First-principles data

| Formula | Symmetry | Case | Functional | Result | experiment |
|---|---|---|---|---|---|
| BiCuO4 | Cmmm | -1% biaxial strain in the (001) plane | SCAN | N(E) within ~0.2 eV of EF 0.376 states/eV per atom | - |
| WP2 | Cmc21 | +2% biaxial strain in the (001) plane | r²SCAN | N(E) within ~0.2 eV of EF 0.189 states/eV per atom; ΔE vs. the undeformed cell 14.93 meV per atom; direction-averaged in-plane stress σip (positive for tension) 7.812 GPa | - |
| ScZrIr2 | Fm-3m | - | AM05 | N(E) within ~0.2 eV of EF 0.774 states/eV per atom; Fermi-surface average of vF 4.862 10⁵ m/s | - |
| orthorhombic NiGe | Pnma | -2% uniaxial strain along [001] | r²SCAN | N(E) within ~0.2 eV of EF 0.279 states/eV per atom; ΔE vs. the undeformed cell 2.068 meV per atom; σ_uniaxial (tensile > 0) -2.543 GPa | - |
| ordered CuS0.5Te0.5 | P-4m2 | +0.8% biaxial strain in the (100) plane | r²SCAN-L | N(E) within ~0.2 eV of EF 0.671 states/eV per atom; Fermi-surface average of vF 4.380 10⁵ m/s; ΔE vs. the undeformed cell 0.249 meV per atom; direction-averaged in-plane stress σip (positive for tension) 0.617 GPa | - |
| Nb2Pd3 | Immm | +1.5% uniaxial strain along [010] | HSE06 | N(E) within ~0.2 eV of EF 0.575 states/eV per atom; ΔE vs. the undeformed cell 1.683 meV per atom; σ_uniaxial (tensile > 0) 2.367 GPa | - |
| Ru2Ga3 | I4/mmm | +0.75% uniaxial strain along [100] | r²SCAN+D3(BJ)-ATM+SOC | N(E) within ~0.2 eV of EF 0.338 states/eV per atom; ΔE vs. the undeformed cell 0.562 meV per atom; σ_uniaxial (tensile > 0) 1.744 GPa | - |
| ScTiCo4 | F-43m | - | LDA (VWN) | N(E) within ~0.2 eV of EF 1.111 states/eV per atom | - |
| YPtAuAg | I-4m2 | +0.5% uniaxial strain along [001] | MS-PBEl | N(E) within ~0.2 eV of EF 0.359 states/eV per atom; Fermi-surface average of vF 5.888 10⁵ m/s; ΔE vs. the undeformed cell 0.107 meV per atom; σ_uniaxial (tensile > 0) 0.551 GPa | - |
| Sc2Rh4ZnGa | P4/mmm | - | r²SCAN+rVV10 | N(E) within ~0.2 eV of EF 0.311 states/eV per atom | - |
| Y2Pt3NiAl2 | P3m1 | - | HSE06 | N(E) within ~0.2 eV of EF 0.426 states/eV per atom | - |
| PtAu3 | C2/m | - | GGA-PBEsol | N(E) within ~0.2 eV of EF 0.401 states/eV per atom; Fermi-surface average of vF 7.645 10⁵ m/s | - |
| ordered Sr0.5Ca0.5PdGa | P-3m1 | on the lattice of SrCaAu2Ga2 | r²SCAN+SOC | N(E) within ~0.2 eV of EF 0.604 states/eV per atom | - |
| Sr2NiAl2Ga | P-6m2 | on the lattice of Sr2PdAl2Ga | HSE06 | N(E) within ~0.2 eV of EF 0.729 states/eV per atom | - |
| ordered ScSb0.5P0.5 | P6_3/mmc | - | LDA | N(E) within ~0.2 eV of EF 0.487 states/eV per atom | - |
| TiMoSi3C5 | P3m1 | +1% biaxial strain in the (0001) plane | vdW-DF3-opt2 | N(E) within ~0.2 eV of EF 0.332 states/eV per atom; ΔE vs. the undeformed cell 3.036 meV per atom; direction-averaged in-plane stress σip (positive for tension) 4.332 GPa | - |
| RuPtAgAl3 | Amm2 | - | r²SCAN | N(E) within ~0.2 eV of EF 0.455 states/eV per atom; polarization-averaged intraband plasma energy 4.461 eV; direction-averaged ρλ 12.92 10⁻¹⁶ Ω m² | - |
| Cu2Sb-type manganese aluminum germanide | - | +2% uniaxial strain along [001] | HSE06 | N(E) within ~0.2 eV of EF 0.262 states/eV per atom; near-EF spin polarization -8.27 %; largest on-site spin moment 3.866 μB | unstrained MnAlGe (Cu2Sb type, P4/nmm): ordered moment = 1.7 μB (for Mn, M(I) site) |
| TiTaAuC | R3m | - | TM | N(E) within ~0.2 eV of EF 0.356 states/eV per atom; Fermi-surface average of vF 2.537 10⁵ m/s | - |
| Zr2N2Te | P6_3/mmc | +2% biaxial strain in the (0001) plane, other dimensions held | rev-vdW-DF2 | N(E) within ~0.2 eV of EF 0.118 states/eV per atom | - |
| Zr2VMoGa2 | P-4m2 | - | LDA | N(E) within ~0.2 eV of EF 0.644 states/eV per atom | - |
| HfZrCTe | P63mc | - | LDA | N(E) within ~0.2 eV of EF 0.242 states/eV per atom | - |
| VZn3 | Pm-3m | - | r²SCAN | N(E) within ~0.2 eV of EF 0.456 states/eV per atom; Fermi-surface average of vF 3.916 10⁵ m/s | - |
| Ge2C | I-4m2 | - | r²SCAN | N(E) within ~0.2 eV of EF 0.025 states/eV per atom | - |
| Ti2Ru3AgAl2 | I-4m2 | - | r²SCAN | N(E) within ~0.2 eV of EF 0.369 states/eV per atom | - |
| RhCuTe4 | P2/m | +1.6% uniaxial strain along [100], other dimensions held | r²SCAN | N(E) within ~0.2 eV of EF 0.290 states/eV per atom; ΔE vs. the undeformed cell 1.091 meV per atom; σ_uniaxial (tensile > 0) 0.888 GPa | - |
| Ni2AuPb | Fm-3m | - | rSCAN | N(E) within ~0.2 eV of EF 0.588 states/eV per atom; Fermi-surface average of vF 5.999 10⁵ m/s | - |
| Cr2AlB | P6_3/mmc | -0.8% uniaxial strain along [11-20] | r²SCAN | N(E) within ~0.2 eV of EF 0.804 states/eV per atom; ΔE vs. the undeformed cell 0.634 meV per atom; σ_uniaxial (tensile > 0) -2.055 GPa | - |
| TaRuCo | P63/mmc | +1.5% uniaxial strain along [0001] | v2-sregTM | N(E) within ~0.2 eV of EF 0.640 states/eV per atom | - |
| Ni7Cu | Fm-3m | - | GGA-PBEsol | N(E) within ~0.2 eV of EF 1.390 states/eV per atom; near-EF spin polarization -73.12 %; largest on-site spin moment 0.614 μB | - |
| ordered In0.5Al0.5P0.25Sb0.75 | R3m | - | GGA-PBEsol | N(E) within ~0.2 eV of EF 0.052 states/eV per atom | - |
| Ti2AuAg3 | P4mm | - | AM05 | N(E) within ~0.2 eV of EF 0.691 states/eV per atom; near-EF spin polarization 16.93 %; largest on-site spin moment 0.376 μB | - |